Compound  Symmetry  System  Method  Remark  Result  expt.
aluminum nitride (AlN)  F$\bar{4}$3m  -  SevenNet-l3i5+D3(BJ) (machine-learned potential)  -  enthalpy of formation -1.5 eV per atom  AlN (P63mc): formation enthalpy -318 kJ/mol (298.15 K)
B$_2$NP  P3m1  -  PET-OMat-S (machine-learned potential)  -  average volume per atom 9 A^3/atom  -
Li$_2$HOI  Pnma  (001) surface plane, 6.6 Å film  PBE  -  surface energy 0.2 J/m2  -
HfSi  P63/mmc  -  r2SCAN  -  DOS within ~0.2 eV of E$_F$ 0.267 states/eV per atom  -
HfPtBi  I4mm  neutral Pt-on-Bi antisite, 27-atom cell  PBE  -  average outward breathing displacement of the defect's nearest neighbours -0.033 angstrom; largest displacement of a host atom 0.245 angstrom  -
Li2MgSnGe2  R3m  (11-20) surface, 9.0 Å film  PBE  doubtful  DOS within ~0.2 eV of E$_F$ 0.187 states/eV per atom  -
TaGaTe$_4$  P2/m  -  PBE+D3(BJ)  -  DOS within ~0.2 eV of E$_F$ 0.511 states/eV per atom  -
Ba$_4$Se$_3$S$_5$  P1  -  WC  doubtful  harmonic average of the effective mass of holes over crystal directions 1.261 m₀  -
boron nitride (BN)  P$\bar{6}$m2  nanosheet, 1 layer  r2SCAN  -  conduction band minimum below the vacuum level 0.8 eV  BN (cubic, F-43m): electron affinity -0.3 eV
Bi$_2$Sb$_4$Se$_6$Te$_3$  C2/m  nanosheet, 2 layers  PBE+D3(BJ)  -  energy of cleavage 0.4 J/m2  -
CdTl3InAs4Se  R3m  -  PBE  -  enthalpy of formation -0.1 eV per atom  -
ZrSi$_2$N$_4$  Pm  neutral vacancy on the N sublattice (site 8 of 8), 28-atom cell, from the pure elements  r2SCAN  doubtful: it includes the strain energy of another functional's geometry  energy of formation 3.8 eV  -